| Crystal | Symmetry | Functional | Result |
|---|---|---|---|
| SrSbF5 | Pbcm | r2SCAN meta-GGA | average Bader charge of Sr 1.76 e; average Bader charge of Sb 2.23 e; average Bader charge of F -0.80 e |
| Yb2NaF7 | Cmm2 | r2SCAN meta-GGA | me* (DOS) 24 m_0; effective conduction band density of states (300 K) 2.9e+21 cm⁻³; energy distance to the next-lowest conduction band with the same spin orientation 0.00 eV; valence-band hole effective mass 16 m_0; m*_DOS,h 12 m_0; VB effective density of states at 300 K 1e+21 cm⁻³ |
| Ta2Nb5Ga | I4/mmm | r2SCAN meta-GGA | interband imaginary permittivity ε″ at 0.5 eV 101; interband imaginary permittivity ε″ at 0.75 eV 66; interband imaginary permittivity ε″ at 1 eV 64; interband imaginary permittivity ε″ at 1.25 eV 45; interband imaginary permittivity ε″ at 1.5 eV 38; interband imaginary permittivity ε″ at 2 eV 23 |
| CaCuP2O7 | P21/c | r2SCAN meta-GGA | elastic tensor component C11 137 GPa; elastic tensor component C12 56.1 GPa; elastic tensor component C13 44.2 GPa; elastic tensor component C22 162 GPa; elastic tensor component C23 41.4 GPa; elastic tensor component C33 120 GPa |